Calculations on CH4 adsorbed on hydroxylated β-Ga2O3(010) with 5.8 terminal OH and 5.8 bridging OH per nm² (molecular adsorption, coverage 0.73 nm⁻²) with RPBE-D3//r2SCAN+rVV10 (remark: not checked against measurements) yield an energy of adsorption, negative when adsorption is favorable of -0.24 eV.

Calculations on a Zn atom (neighbours O at 2.03, 2.04, 2.08 and 2.20 Å; H at 1.74 Å; nearest metal Zn at 2.87 Å; 1.74 Å from the defect) at an O vacancy holding one H (charge +1; as H on metal; the missing O was bonded to 2 In and 2 Zn; nearest metals In at 2.1 Å, Zn at 2.2 Å, Zn at 2.6 Å, In at 2.6 Å and Zn at 3.3 Å) in amorphous In-Zn oxide (In:Zn = 2:1) with HSE06 ΔSCF on r2SCAN geometries (remark: not checked against measurements; a learned potential made the glass; without the cell's charged background, about 0.2 eV higher per unit of positive charge) yield an EB(Zn 2p) − ⟨EB(Zn 2p, defect-free film)⟩ of -0.01 eV.

With r2SCAN + Boltzmann transport, we obtain for HfNi2Si2 (I4/mmm, tetragonal) (remark: this method missed its lab check) a ρa(373 K), phonon-limited of 19.9 micro-ohm cm, a ρc(373 K), phonon-limited of 10.7 micro-ohm cm and a phonon-limited electrical resistivity at 373 K, averaged over directions of 15.5 micro-ohm cm.

Calculations on the reaction BH3(g) → BH2* + H* (dissociative adsorption) at the two atoms of one dimer (bare Si and bare Si) on clean Si(001)-2x1, one subsurface C just under the site (2.36 nm² supercell) with r2SCAN+rVV10 yield a TS distance between the B and Si atoms that become bonded of 1.99 angstrom, a TS distance between the H and Si atoms that become bonded of 1.53 angstrom, a TS bond length of the B–H bond that is cleaved of 1.83 angstrom and a lower-bound estimate of the transition structure's imaginary frequency of 331 1/cm.

With RPBE, we obtain for β-brass (CuZn) (remark: not checked against measurements) a squared intraband plasma frequency in energy units, ħ²ω_p² of 89.3 eV².

With transition-state theory with Eckart tunneling on ωB97M-V//ωB97X-D3(BJ), we obtain for the gas-phase reaction SiCl3(CH2CH2CH3) + SiH(NH2)3 → SiHCl2(CH2CH2CH3) + SiCl(NH2)3 (second reactant: a molecular model of a hydride on nitride; surface modeled: silicon nitride) (remark: not checked against measurements) a base-10 logarithm of the limiting high-pressure rate constant k∞ in cm³ molecule⁻¹ s⁻¹ at 100 °C of -33.8, a base-10 logarithm of the limiting high-pressure rate constant k∞ in cm³ molecule⁻¹ s⁻¹ at 200 °C of -30.1, a base-10 logarithm of the limiting high-pressure rate constant k∞ in cm³ molecule⁻¹ s⁻¹ at 300 °C of -27.6 and a base-10 logarithm of the limiting high-pressure rate constant k∞ in cm³ molecule⁻¹ s⁻¹ at 400 °C of -25.8.

Calculations on substitutional Pt on the In site (Pt_In) in c-indium sesquioxide (indium site of S6 point symmetry, defect with charge +1 e) with PBEsol yield a minimum principal value of the onsite force-constant tensor Φii of the platinum atom of 33.1 eV/Å², a Pt self-force constant in the principal direction of intermediate stiffness of 43.3 eV/Å² and an on-site IFC of Pt (stiffest axis) of 43.3 eV/Å².

Calculations on the reactant complex of the gas-phase ligand exchange TaF5 + AlH(CH3)2 → TaHF4 + Al(CH3)2F (singlet) with ωB97X-D3(BJ) yield a scissile Ta–F bond distance of 2.08 angstrom, a MBO(Ta–F) for the bond broken during the reaction of 0.48, a scissile Al–H bond distance of 1.58 angstrom, a MBO(Al–H) for the bond broken during the reaction of 0.96, a distance between the Ta and H atoms that become bonded in the reaction of 4.00 angstrom and a Mayer bond order of the Ta–H bond formed in the reaction of 0.00.

With r2SCAN+rVV10, we obtain for a single Cr adatom on free-standing pristine monolayer h-BN under 6% biaxial tensile strain (at the relaxed adatom position) a q_Bader(Cr) of 0.15 e, a m_Hirshfeld(Cr) of 5.55 μ_B, a total magnetization of 6 μ_B and a shortest Cr–N distance d_min of 2.44 angstrom.

With ωB97M-V//ωB97X-D3(BJ), we obtain for the gas-phase dissociation GaCl3(NCMe)⁻ (in loosely held pieces) → GaCl2(NCMe) + Cl⁻ (NCMe: acetonitrile) (remark: not checked against measurements) a dissociation energy at 0 K of 2.38 eV.

With rev-vdW-DF2, we obtain for RhF6(g) + 3/2 CH3OH(g) → Rh(s) + 3/2 CO(g) + 6 HF(g) (remark: this method missed its lab check, putting depositions too far uphill) an electronic contribution to the reaction energy of -4.93 eV, a ΔG_rxn (200 °C, each gas at 1 bar) of -8.56 eV, a ΔG_rxn (300 °C, each gas at 1 bar) of -9.26 eV and a ΔG_rxn (400 °C, each gas at 1 bar) of -9.96 eV.

Calculations on Sigma-3 (22-1)/(001)[1-10] asymmetric tilt grain boundary in face-centered cubic Ir with RPBE (remark: not checked against measurements) yield a work of separation, W_sep of 3.75 J m-2.

Calculations on wurtzite AlN with Zn on 2.08% of the cation sites and O on 2.08% of the anion sites (stress-free, one quasi-random Al47ZnN47O cell, uniform polarization reversal through the layered hexagonal structure) with LDA yield a ferroelectric polarization Ps along c, half of the total reversal 2P_s of 135.2 μC/cm2.

With r2SCAN-D4/SMD//B3LYP-D4, we obtain for aqueous Ga-As scission with H3PO4 as the etching species (GaCl2(H2O)-AsH2 cluster for GaAs) (microsolvated by 3 extra waters, 1 mol/L etchant, metal binds the entering ligand first) (remark: this method missed its lab check; the metal has fewer neighbors than in many solids, so may react far more easily than its film; the metal may hold too few waters; ωB97M-V's barriers on metals are below measured ones) a free energy of activation ΔG_act (25 °C, max. rise from reactants or any prior minimum) of 48.8 kJ mol⁻¹ and a log10(k_Eyring/s⁻¹) per bond at 25 °C with 1 mol/L etchant of 4.2.

Calculations on layered hexagonal (held flat) Al0.67Sc0.33N with Ga on 50% of the cation sites (stress-free, one quasi-random Ga24Sc16Al8N48 cell) with r2SCAN yield a unit-cell dimension a of 3.449 angstrom and a unit-cell parameter c of 4.496 angstrom.

With rev-vdW-DF2, we obtain for F2 adsorbed on bare RuAl(110) (coverage 1.00 per nm², reacted: split into 2 × F (on Al and Ru), 1 F-F bond opened) (remark: the same calculation in r2SCAN+rVV10 missed its lab check) a reactive adsorption energy relative to the gas-phase molecule (negative = exothermic) of -7.16 eV.